DFT results

With GGA-PBEsol, we obtain for trigonal CaMgAu2In2 [P-3m1, No. 164] a bulk modulus B_0 of 59 GPa.

With r2SCAN+D3(BJ), we obtain for B4NAs3 [Amm2] a cell volume per atom of 11.6 Å³/atom.

Calculations on cubic ordered Mg0.75Zn0.25O [Pm-3m, No. 221] ((001) in-plane biaxial strain of +2%) with N12-SX yield a theoretical minimum direct energy gap of 5.262 eV.

With HSEsol+SOC, we obtain for cubic V6GaSb [Pm-3, No. 200] (lattice parameters set to V6SnSb values) a theoretical E_g of 0.00 eV.

With GGA-PBEsol, we obtain for LaCo2Ga [R-3m] a bulk modulus B_0 of 94 GPa.

With r2SCAN meta-GGA, we obtain for orthorhombic La4AsTe3 [Cmmm, No. 65] a formation enthalpy of -1.88 eV per atom.

Calculations on rhombohedral Mg3AlGaSe6 [R3m, No. 160] with rVV10 (remark: doubtful: the gap is so narrow that the bands may be crossed or inverted) yield a theoretical minimum direct energy gap of 0.068 eV.

Calculations on rhombohedral LaBN2 [R-3m, No. 166] (-2.25% equibiaxial strain in (10-10), other strain components zero) with HSE06 hybrid DFT yield a theoretical minimum direct energy gap of 4.263 eV.

Calculations on Ta2WSiC4 [P3m1] with r2SCAN meta-GGA yield a theoretical E_g of 0.00 eV.

Calculations on orthorhombic Co2C [Pnnm, No. 58] (-2.25% equibiaxial strain in (001), other strain components zero) with r2SCAN meta-GGA yield a nearest-neighbor distance averaged over all atoms of 1.844 Å, a minimum first-shell coordination distance d_min of C of 1.844 Å and a distance from carbon to the furthest atom in its first coordination sphere of 1.869 Å.

With DFT-LDA, we obtain for orthorhombic Mo2PtNi [Cmmm, No. 65] a cell volume per atom of 13.7 Å³/atom.

Calculations on orthorhombic Pb3S4 [Pbam, No. 55] with r2SCAN meta-GGA (remark: without LO-TO splitting) yield a top zone-centre optical mode of 262 cm^-1.

With PET-OMAD-S (machine-learned potential), we obtain for NaCl-type SnSe (-1.2% strain applied along the [110] axis) (remark: without LO-TO splitting) a top zone-centre optical mode of 39 cm^-1.

With PET-OMat-S (machine-learned potential), we obtain for HfAuCu4 [F-43m] (-1% biaxial strain in the (001) plane) a cell volume per atom of 13.7 Å³/atom.

With r2SCAN meta-GGA, we obtain for trigonal In5AlAs2Sb4 [P3m1, No. 156] ((0001) in-plane biaxial strain of -1%) a strain perpendicular to the (0001) plane of 0.578 %.

Calculations on triclinic ZrAuF6 [P-1, No. 2] with HSE06+D3(BJ) yield an electronic density of states near the Fermi level (within about 0.2 eV) of 0.519 states/eV per atom.